Σ9 (221)[1-10] symmetric tilt grain boundary in bcc W by r2SCAN meta-GGA -> shortest W–W interatomic distance 2.50 Å